According to PBE0-D3(BJ)//ωB97X-D3(BJ), the gas-phase dissociative electron attachment e⁻ + MoCp2Br2 → MoCp2Br⁻ + Br (remark: not checked against measurements) has a thermochemical onset at 0 K of 1.27 eV.
At the CCSD(T)//ωB97X-D3(BJ) level, dissociative electron ionisation of an isolated FeO(OH)2 molecule into FeO(OH)⁺, neutral OH and 2 outgoing electrons (remark: not checked against measurements; some of this molecule's thresholds have a large triples correction; spin-contaminated) shows a thermochemical onset at 0 K of 12.63 eV.
At the r2SCAN + transition-state theory with a kT/h prefactor level, a Si dangling bond with two C back-bonds and one N back-bond near the nitridated SiO2/4H-SiC(11-20) interface (0.6 Å into the 4H-SiC from interface 1, total charge 0, reaction: Si-H → bare Si + H on a nearby anion) (remark: one path at one site in one model; the same calculation in HSE06 missed its lab check) shows a log₁₀ of the forward reaction rate (s⁻¹) including zero-point energy at 125 °C of -22.2 and a log₁₀ of the forward reaction rate (s⁻¹) including zero-point energy at 400 °C of -7.6.
According to hybrid DFT (HSE06), a Si dangling bond (three Si back bonds) near the interface of ZrO2/SiO2/Si(001) (depth 0.7 Å in the Si, lower (001) face against SiO2, interface 4) (remark: one site in one model) has a net spin magnetic moment in charge state -1 of 0.00 Bohr magnetons, a d_min of the Si atom (bond to Si, q = -1) of 2.355 Å and a q_IAO(Si), charge state -1 of -0.34 e.
At the hybrid DFT (HSE06) level, interstitial Re (Re_i) in Si-I (μ_tot(q = +1) = 0 μB, μ_tot(q = 0) = 1 μB) (remark: from an extrapolated curve; such barriers missed their lab check, and real ones can be far lower) shows a classical electron capture barrier at charge +1 from the configuration coordinate diagram of 1.40 eV.
According to r2SCAN+rVV10//rev-vdW-DF2, tetragonal CoF2 (P4_2/mnm, No. 136) (remark: open d shells are described poorly without a U; on a k-mesh that can miss the band edges) has a theoretical E_g of 1.89 eV.
At the r2SCAN + 3- and 4-phonon and isotope scattering level, 4H-SiC (P63mc) (4H polytype) (remark: not checked against measurements) shows an average phonon scattering rate at 2 THz and 300 K of 1.8 ns⁻¹, an average phonon scattering rate at 3 THz and 300 K of 6.6 ns⁻¹, an average phonon scattering rate at 4 THz and 300 K of 6.4 ns⁻¹, an average phonon scattering rate at 6 THz and 300 K of 23 ns⁻¹, an average phonon scattering rate at 8 THz and 300 K of 30 ns⁻¹ and an average phonon scattering rate at 12 THz and 300 K of 100 ns⁻¹.
According to LC-ωPBE-D3(BJ)/SMD//B3LYP-D4 with no outer waters and a literature proton hydration energy, the aqueous equilibrium [Ni(C2H3O2)(H2O)5]⁺ ⇌ [Ni(C2H3O2)(OH)(H2O)4] + H⁺ (ligand, in any protonation state: acetate) (remark: the same calculation in ωB97M-V/SMD missed its lab check; the method's mean absolute error on like measurements is 4.1 log units) has an acid ionization constant (pK_a) at 25 °C of 13.7.